Calculated properties

Compound & Symmetry & System & Method & Remark & Result & experiment \\
\hline
orthorhombic PdTiSi₂ & Pmmm & - & PET-OMat-S (machine-learned potential) & - & atomic volume 14.3 Å³/atom & - \\
tetragonal Zn₂SeTe & P4̄m2 & biaxial ε∥ = +1%, (100) plane & PET-MAD-S 1.6 (machine-learned potential) & - & atomic volume 25.9 Å³/atom & - \\
monoclinic SnZnPd₂La₂ & Pc & biaxial ε∥ = -2.4%, (100) plane & PBEsol & - & atomic volume 22.5 Å³/atom & - \\
BiSbS3 & - & sheet & PBE & - & average nearest-neighbor distance 2.755 Å; thickness d from the bottommost to the topmost atom 6.577 Å; lattice parameter along the a axis 3.988 Å; mean distance between the S site and its first-shell neighbors 2.834 Å & - \\
ε-Fe & - & - & LDA & - & N(E) within ~0.2 eV of EF 1.161 states/eV per atom; mean Fermi velocity ⟨vF⟩ 3.897 10⁵ m/s; polycrystalline shear modulus in the Voigt-Reuss-Hill approximation 211.0 GPa; VRH-averaged elastic modulus E 527.0 GPa & Fe (Im-3m): shear modulus = 81.6 GPa (293 K), Young's modulus = 210 GPa (99% Fe) \\
AlGa3Bi4 & P-43m & on the lattice of AlGa3Sb4 & PBE & - & average nearest-neighbor distance 2.693 Å; mean distance between the bismuth site and the 4 closest atoms 2.694 Å & - \\
VPbS2 & P63/mmc & -3% biaxial strain in the (11-20) plane & WC & doubtful & N(E) within ~0.2 eV of EF 0.298 states/eV per atom & - \\
cubic MoCuCsS₄ & F4̄3m & - & PBE & - & effective mass of electrons 1.15 m₀ & - \\
hexagonal CuPdP & P6̄2m & - & PET-OMat-S (machine-learned potential) & without LO-TO splitting & maximum zone-center phonon frequency (no LO-TO splitting) 300 cm-1 & - \\
rhombohedral Mg₂GeSiO₆ & R3 & biaxial ε∥ = -3.6%, (0001) plane & r2SCAN+D3(BJ) & - & effective mass of electrons 0.44 m₀ & - \\
rhombohedral NiFe₄ & R3̄m & - & MACE-MPA-0 (machine-learned potential) & - & polycrystalline shear modulus in the Voigt-Reuss-Hill approximation 76.65 GPa; VRH-averaged elastic modulus E 199.9 GPa; elastic stiffness c11 308.2 GPa; elastic stiffness c12 120.2 GPa; elastic stiffness c13 87.97 GPa; elastic stiffness c33 321.5 GPa & - \\
B2 ZnTi & Pm3̄m & - & PET-MAD-S 1.6 (machine-learned potential) & without LO-TO splitting & maximum zone-center phonon frequency (no LO-TO splitting) 227 cm-1 & - \\
gamma''-FeN & - & - & r²SCAN & - & N(E) within ~0.2 eV of EF 0.546 states/eV per atom; mean Fermi velocity ⟨vF⟩ 4.081 10⁵ m/s & - \\
tetragonal Sn₂CaBaO₆ & P4/mmm & - & r²SCAN & - & atomic volume 13.5 Å³/atom & - \\
rhombohedral InBNP & R3m & - & PBE+D3 & - & formation energy per atom -0.21 eV atom⁻¹ & - \\
trigonal Zn₃Hg₃Mg₂S₈ & P3m1 & biaxial ε∥ = -1%, (0001) plane & PBE & - & out-of-plane strain ε⊥ for the (0001) orientation 0.758 % & - \\